First-principles data

Task: estimate the HSE06 hybrid DFT result for Ca3Ga2P4 in C2/c.
Answer: crystal density 3.167 g/cm3, mean NN distance 2.531 angstrom, length of lattice vector a 12.64 angstrom, b 9.864 angstrom, length of lattice vector c 6.453 angstrom and conventional unit cell angle β 90.97 °
In experiments on it, the density is 3.174 g/cm³ (monoclinic, single crystal, 200 K, X-ray density).

Task: estimate the PBEsol+DMFT result for In substituting for Ge (site 1 of 3) in La2Cu3MnGe4 in C222 (1 in 12).
Answer: largest long-lived d-shell local moment in the paramagnetic state 3.398 Bohr magnetons and largest unscreened (instantaneous) d-shell local moment 3.570 Bohr magnetons

Task: estimate the HSEsol+SOC result for a (100)-oriented film of CoRh<sub>2</sub>Se<sub>6</sub> (about 9 Å thick (on the ordered crystal's own axes), with S for the outermost Se).
Answer: calculated bandgap energy 0.00 eV

Q: What does r2SCAN+D3(BJ)-ATM give for AgNbTaS<sub>4</sub> in P3m1?
A: The volume per atom is 18.8 Å^3/atom.

Task: estimate the HSE06 hybrid DFT result for a Mn<sub>2</sub>YGe<sub>2</sub>(100) slab in I4/mmm (7.8 Å film).
Answer: average DOS within approximately ±0.2 eV of the Fermi level 0.378 states/eV per atom, near-E<sub>F</sub> spin polarization 2.98 % and largest on-site spin moment 3.882 Bohr magnetons

Q: What does v2-sregTM give for α-AlLiSi<sub>2</sub>O<sub>6</sub>?
A: The calculated E<sub>g</sub> (direct) is 5.940 eV.

Q: What does r2SCAN meta-GGA give for V<sub>Se</sub><sup>0</sup> in Y<sub>6</sub>C<sub>3</sub>Se<sub>2</sub> in C2/m (33-atom cell)?
A: The average outward relaxation of the first-neighbor shell around the defect is -0.004 angstrom and the max. displacement of host atoms is 0.055 angstrom.

Task: estimate the optB88-vdW result for a LaLi<sub>2</sub>NaP<sub>2</sub>(11-20) slab in P-3m1 (10.7 Å film).
Answer: calculated E<sub>g</sub> (direct) 1.086 eV